Calculated properties

We ran RPBE ΔSCF on r²SCAN+rVV10 geometries on a surface Mo atom (bonded to O and 10 Mo, and to O and Mo of the adsorbate; 1.3 Å below the adsorbate-free surface's top heavy atom) beside intact adsorbed MoO2Cl2 on half-monolayer (2×1) phase of O in triply coordinated sites on Mo(110) (coverage 0.89 per nm²) (remark: its lab check passed, but had no case like this; partly dissociated, with a bond stretched by over 18%) and found that its Mo 3d5/2 binding energy (referenced to the Fermi level, calibrated to one measured line) is 227.92 eV and its Mo 3d5/2 relative binding energy (substrate line set to zero) is 0.02 eV.